Simulation summary

Crystal & System & Functional & Remark & Lattice thermal conductivity at 300 K (with only the defect's force-constant change) [W/(m K)] \\
\hline
zinc-blende GaSb & Si_Ga center, q = +1, defect density 1×10²⁰ cm⁻³, without phonon-carrier scattering & r2SCAN + T-matrix and Boltzmann transport & this method missed its lab check on dopants that give free carriers; the defect's scattering is probably a little low & 33.3 \\